Simulation summary

ωB97M-V//ωB97X-D3(BJ) predicts that gas-phase dissociative attachment (e + B(OH)₃ → OH + B(OH)₂⁻) (remark: not checked against measurements) has a thermochemical threshold energy at 0 K of 5.76 eV.
r2SCAN on HSE06 geometries predicts that Sc_Hf in monoclinic hafnium oxide (charge 0, spin 1/2, about C1 symmetry, nucleus: Hf with 7 O at 2.03 to 2.21 Å, 2.14 Å from the atom with the most spin) (remark: a lower, rearranged state exists) has a net spin on the atom (in its Voronoi cell) of -0.014 electrons.
r2SCAN + SOC + Boltzmann transport gives YNi4Si [Cmmm] (with the a axis shorter than b) (remark: the same calculation in r2SCAN missed its lab check) a phonon-limited resistivity at 673 K (along a) of 46.9 μΩ cm, a phonon-limited resistivity at 673 K (along b) of 29.6 μΩ cm, a phonon-limited resistivity at 673 K (along c) of 37.7 μΩ cm and a phonon-limited resistivity at 673 K (averaged over directions) of 36.7 μΩ cm.
RPBE + defect scattering theory predicts that W_Si in pentatungsten trisilicide [I4/mcm] (Si site with multiplicity 4 and Wyckoff letter a) (remark: not checked against measurements; spin-orbit coupling would change it) has a residual resistivity in the dilute limit (averaged over directions) of 43.2 μΩ cm per at.%.
transition-state theory on optB88-vdW//r2SCAN+rVV10 gives the reaction NH2* + benzotriazole → C6H4N3* + NH3 on amorphous Si₃N₄ with surface densities of 4.3 NH₂ and 4.3 NH per nm² (10 Pa gas pressure, 1.16 nm² cell) (remark: not checked against measurements; its edge-sharing tetrahedra may be unusually reactive; one patch of a glass that a learned potential made; the slab has a lower form) a Arrhenius activation energy of desorption of the gaseous product (250 °C) of 0.43 eV and a log10 of the rate constant of desorption of the gaseous product in s⁻¹ (250 °C) of 10.7.
HSE06 on r2SCAN geometries predicts that an O atom (bonded to 1 In and 2 Ga at 1.86 to 2.13 Å) in amorphous multicomponent oxide with In, Ga and Zn cations in a mole ratio of 1:3:2 (defect-free, melt-quenched sample 3) (remark: such values missed their lab check; a learned potential made the glass) has a quadrupole coupling C_Q of ¹⁷O of 3.77 MHz.
LAK on r2SCAN geometries gives a Ga atom (neighbours O at 1.81, 1.86, 1.87 and 1.91 Å; nearest metal Ga at 3.05 Å; 4.68 Å from the defect) at an O vacancy (charge +1; the missing O was bonded to 1 Ga and 3 Zn; nearest metals Ga at 1.8 Å, Zn at 2.1 Å, Zn at 2.7 Å, Ga at 2.8 Å and Zn at 3.1 Å) in amorphous GaZnO_x (Ga/Zn = 1/1) (remark: not checked against measurements; a learned potential made the glass; the isotropic part lacks core polarization; this form is never the stable one in HSE06) an isotropic ⁶⁹Ga hyperfine coupling of 45.6 MHz, a principal ⁶⁹Ga hyperfine value (smallest in size) of 43.0 MHz, a principal ⁶⁹Ga hyperfine value (middle in size) of 43.6 MHz and a principal ⁶⁹Ga hyperfine value (largest in size) of 50.3 MHz.
r2SCAN+rVV10 predicts that the reaction Al-O + CH3OH → Al-OCH3 + H-O of one molecule with one Al-O bond in Al₂O₃ glass (one typical site: 1.91 Å bond, attacked Al with 5 O neighbors, leaving O with 4 Al neighbors, angles to the bond 91°, 92° and 156°) (remark: a learned potential made the glass; other bonds change too; the attacked bond doesn't fully break; includes a lasting rearrangement of the glass) has a zero-point correction to the transition-state energy (relative to the free gas and the empty glass) of 0.05 eV and a zero-point correction to the reaction energy (from the free gas and the empty glass) of 0.15 eV.
LDA on PBEsol geometries gives randomly distributed Al_Ti substitutional defects in titanium [P6₃/mmc] (3.1 defects per 100 lattice sites) a density of states at the Fermi level of 0.95 states/(eV atom).
ωB97M-V/SMD//B3LYP-D4 gives INT2 for Si–O bond cleavage in Si(OSiH₃)₂F-OSiH₃ (SiO₂ cluster model) by aqueous HF₂⁻ (3 further explicit waters, etchant at 1 mol/L, associative path; at this point: adduct) a Si-O Wiberg bond order (bond to the leaving group) of 0.37, an intrinsic atomic orbital charge on the central Si of 1.92 e and an intrinsic atomic orbital charge on the leaving O of -0.84 e.
RPBE predicts that silicon [Fd3̄m] (under uniaxial strain perpendicular to (111), in-plane lattice parameters fixed) (remark: not checked against measurements) has an ideal strength in uniaxial strain (first peak of the true stress) of 18.0 GPa and an engineering tensile strain at the peak stress of 18 %.
optB88-vdW//rev-vdW-DF2 gives SiH₂* → SiH* + H* on Mo(110) (remark: the same calculation in rev-vdW-DF2 missed its lab check) an activation barrier from the adsorbed reactant of 0.15 eV.
r2SCAN + Boltzmann transport with electron-phonon scattering predicts that Heusler Cu₂ZrIn (remark: this method missed its lab check) has a phonon-limited resistivity at 295 K of 15.5 μΩ cm and an electron mean free path at 295 K, as ρλ over the phonon-limited resistivity of 8.44 nm.
ωB97M-V/SMD//B3LYP-D4 gives the solution-phase oxidation by HO₂⁻ of the Ge–Sn linkage in Ge(OH)₃–SnH₃ (a cluster mimicking GeSn, with water as solvent) (3 extra explicit H2O, [etchant] = 1 M, multistep oxidation pathway) (remark: this method missed its lab check) a Gibbs energy of the reactant complex relative to the separated reactants (25 °C) of 8.2 kJ/mol, a Gibbs energy of the first transition state relative to the separated reactants (Ge-O forms, 25 °C) of 17.6 kJ/mol, a Gibbs energy of the intermediate relative to the separated reactants (adduct, 25 °C) of 6.1 kJ/mol, a Gibbs energy of the second transition state relative to the separated reactants (Sn-O forms, Ge-Sn breaks, O-O breaks and 2 H transfers, 25 °C) of 58.8 kJ/mol and a Gibbs energy of the product complex relative to the separated reactants (25 °C) of -349.3 kJ/mol.
PBE0-D3(BJ)/SMD//B3LYP-D4 predicts that the cleavage of the Si–Sn bond by HF in water for the Si(OH)₃-SnH₃ cluster model of SiGeSn (plus 3 explicit H2O, etchant conc. 1 M, proceeding associatively) (remark: this method missed its lab check) has a Gibbs energy barrier at 25 °C (largest rise from the reactants or any minimum reached first) of 55.1 kJ/mol and a log10 of the Eyring rate per bond in s⁻¹ (25 °C, 1 mol/L of etchant) of 3.1.
PBEsol + Landauer transport gives the symmetric (310)[001] tilt GB (Σ = 5) in L1_2-phase Al₃Sc decorated with F interstitials (boundary loaded with 0.95 solute atoms per nm²) (remark: the same calculation in r2SCAN missed its lab check on pure metals' clean boundaries; may not be converged) a specific resistance added to the clean boundary's of 0 fΩ m², a specific resistance of 1.76 fΩ m², a mean electron reflection probability of 50.6 % and a Landauer conductance per area of 0.2873 ×10¹⁵ S/m².
PBEsol + Landauer transport predicts that Al replacing Ru at an asymmetric grain boundary of CsCl-type RuAl (Σ = 75, boundary planes (3 4̄ 0) and (2 1̄1 10), misorientation angle 52.2°) (antisites at 1.5 at./nm² in the lowest-energy distribution found) (remark: the same calculation in r2SCAN missed its lab check on pure metals' clean boundaries) has a specific resistance of 1.45 fΩ m², a mean electron reflection probability (incident from the (3 -4 0) grain) of 66.3 %, a mean electron reflection probability (incident from the (2 -11 10) grain) of 66.5 % and a Landauer conductance per area of 0.4582 ×10¹⁵ S/m².
rev-vdW-DF2 gives SiCl adsorbed on the Co/Si-terminated CoSi(100) surface a net Bader charge on the adsorbate of -0.13 e, a work function change on adsorption (one adsorbate per 1.17 nm²) of 0.26 eV and a highest harmonic wavenumber of the adsorbate of 259 cm-1.
CCSD(T)//ωB97X-D3(BJ) gives the gas-phase dissociative electron attachment e⁻ + Ti(NEt2) → Ti⁻ + NEt2 (remark: not checked against measurements; a ground state's spin is unsure) a thermochemical threshold energy at 0 K of 2.95 eV.
DFT (r2SCAN) predicts that diffusion of the Al self-interstitial along the coincidence interface of Al3Sc(111) with Si-terminated 3C-SiC(111) (lattices matched 4:13 by surface cells, in-plane rotation 13.9°, SiC lattice strained to fit by 4.1% and 4.1%) (remark: this method missed its lab check; an idealized interface; metastable, as the host can rebuild around the defect) has a segregation energy from the same defect in bulk Al3Sc (negative if bound) of -1.10 eV.
HSE06-D3(BJ)//r2SCAN+rVV10 predicts that the reaction [C5H13O2Si]* + Ru(chd)(CO)3 → [C5H13O2Si]Ru(chd)(CO)2* + CO (Ru(chd)(CO)3 = tricarbonyl(1,3-cyclohexadiene)ruthenium) at a full inhibitor layer of trimethoxy(propyl)silane (bound by Si(nPr)(OMe)3 + H* → SiC5H13O2* + CH4O; 2.8 per nm²), less one molecule per cell, on a-SiO₂ (4.1 OH/nm²) (surface cell area 1.45 nm²) (remark: not checked against measurements; an unconfirmed saddle; one patch of a glass that a learned potential made; the slab has a lower form) has a transition-state energy (relative to the separated reactants) of 1.16 eV and an activation barrier (from the adsorbed state) of 1.92 eV.
RPBE + transition-state theory with r2SCAN vibrations gives purple plague [Fm3̄m] (stoichiometric compound) (remark: the same calculation in r2SCAN missed its lab check on diffusion in compounds; a lower path may exist) a Arrhenius activation energy at 300 °C of the net-transport (not tracer) diffusivity of Au of 2.43 eV, a log10 of the net-transport (not tracer) diffusivity of Au in cm²/s at 100 °C of -34.2, a log10 of the net-transport (not tracer) diffusivity of Au in cm²/s at 300 °C of -22.7 and a log10 of the net-transport (not tracer) diffusivity of Au in cm²/s at 400 °C of -19.6.
RPBE//r2SCAN+rVV10 predicts that the etch reaction CoCl2(s) + CO(g) → CoCl2(CO)(g) of bulk CoCl2 [R-3m] (remark: only r2SCAN+rVV10 has a lab check's verdict; another spin state is close in energy) has an overall reaction energy per atom removed of -0.05 eV.
LAK on r2SCAN geometries predicts that an O atom (bonded to 3 In; to 3 In and 1 Zn without the defect; 2.11 Å from the defect) at an O vacancy holding one H (charge -1; as H on metal; the missing O was bonded to 2 In, 1 Ga and 1 Zn; nearest metals Zn at 1.9 Å, Ga at 2.0 Å, In at 2.1 Å, In at 2.4 Å and Ga at 3.4 Å) in amorphous multicomponent oxide with In, Ga and Zn cations in a mole ratio of 3:1:2 (remark: such values missed their lab check; a learned potential made the glass; it may ionize in a larger cell; metals trap two of the electrons, and in HSE06 such forms are almost never as stable as charge +1) has a quadrupole coupling C_Q of ¹⁷O of 2.78 MHz.